Simulation summary

Q: What does r2SCAN+Gutzwiller give for H2 Mn1 N6 V11 (Pm)?
A: The mass enhancement in the Gutzwiller approximation is 1.13 and the r.m.s. on-site magnetic moment per Cartesian component at the largest-moment site (Gutzwiller method) is 1.83 μB.

Q: What does PBEsol+Gutzwiller give for Al1 Cr1 Ga2 Ru4 (I4mm)?
A: The mass enhancement in the Gutzwiller approximation is 1.10, the γ per f.u. (Gutzwiller) is 10.5 mJ/(mol K²) and the r.m.s. on-site magnetic moment per Cartesian component at the largest-moment site (Gutzwiller method) is 1.76 μB.